Calculated properties

SnGe₆Pb in Pm by PBE → a 7.404 Å, b 4.267 Å, cell parameter along the c axis 7.451 Å, volumetric mass density 5.699 g cm⁻³, mean distance to the closest neighbouring atom 2.559 Å, conventional unit-cell parameter β 109.5 deg